crystal  symmetry  functional  result
Pb(VO)2(PO4)2  P21/c  r2SCAN+U  energy separation to the next valence band of the same spin 0.00 eV
PuNiAcO6  P312  r2SCAN+U  energy separation to the next valence band of the same spin 0.12 eV
Cu6MnTaSe8  F-43m  DFT (r2SCAN)  energy separation to the next valence band of the same spin 0.00 eV
RuMgSbO6  P4_2nm  DFT (r2SCAN)  energy separation to the next valence band of the same spin 0.02 eV
Rh2CaO6  P-31m  DFT (r2SCAN)  energy separation to the next valence band of the same spin 0.08 eV
CrCuS2  R3m  DFT (r2SCAN)  energy separation to the next valence band of the same spin 0.00 eV
VCdRbBr6  C2  r2SCAN+U+rVV10  energy separation to the next valence band of the same spin 0.03 eV
Ni6OF11  P1  r2SCAN+U  energy separation to the next valence band of the same spin 0.10 eV
PuSc3S6  P2_1/m  DFT (r2SCAN)  energy separation to the next valence band of the same spin 0.00 eV
KMn5S8  P-1  DFT (r2SCAN)  energy separation to the next valence band of the same spin 0.05 eV
MnPtTeO6  P-31c  r2SCAN+U  energy separation to the next valence band of the same spin 0.00 eV
CeMnO5As  C2/c  r2SCAN+U  energy separation to the next valence band of the same spin 0.00 eV; absolute energy difference between the majority- and minority-spin VBMs 2.80 eV
MnMg3S4  P2/c  DFT (r2SCAN)  energy separation to the next valence band of the same spin 0.05 eV
Mg2FeV3O11  P-1  r2SCAN+U  energy separation to the next valence band of the same spin 0.01 eV
Th4Cm3O14  C2/m  DFT (r2SCAN)  energy separation to the next valence band of the same spin 0.02 eV
Tl2AuBr4  P4/mmm  r2SCAN+rVV10  energy separation to the next valence band of the same spin 0.56 eV
CeNaP2S6  P-1  DFT (r2SCAN)  energy separation to the next valence band of the same spin 0.00 eV; absolute energy difference between the majority- and minority-spin VBMs 1.16 eV
Cs2NpO2F4  C2/m  DFT (r2SCAN)  energy separation to the next valence band of the same spin 1.49 eV; absolute energy difference between the majority- and minority-spin VBMs 1.02 eV
HfCrCuS4  Imma  DFT (r2SCAN)  energy separation to the next valence band of the same spin 0.00 eV
CuFrF3  I4/mcm  DFT (r2SCAN)  energy separation to the next valence band of the same spin 0.15 eV
AgFeV2O7  P-1  r2SCAN+U  energy separation to the next valence band of the same spin 0.01 eV
Sr2MnTiO6  Fm-3m  r2SCAN+U  energy separation to the next valence band of the same spin 0.00 eV
OsPaCo2O8  Cmmm  r2SCAN+U  energy separation to the next valence band of the same spin 0.48 eV
PuCrSr2O6  P-1  r2SCAN+U  energy separation to the next valence band of the same spin 0.00 eV
KPbCoBr5  C2/c  r2SCAN+U+rVV10  energy separation to the next valence band of the same spin 0.14 eV
CoCdBaF6  P-31c  r2SCAN+U  energy separation to the next valence band of the same spin 0.00 eV; absolute energy difference between the majority- and minority-spin VBMs 0.87 eV
In2FeS4  Fd-3m  DFT (r2SCAN)  energy separation to the next valence band of the same spin 0.17 eV
WCoSrO6  C2  r2SCAN+U  energy separation to the next valence band of the same spin 0.07 eV
NpTaO4  P2/c  DFT (r2SCAN)  energy separation to the next valence band of the same spin 0.00 eV
CrLiF4  P2_1/c  r2SCAN+U  energy separation to the next valence band of the same spin 0.10 eV
AgRb2Br2Cl2  Pmm2  r2SCAN+rVV10  energy separation to the next valence band of the same spin 0.80 eV
AuFeBr3Cl  P1  r2SCAN+U+rVV10  energy separation to the next valence band of the same spin 0.43 eV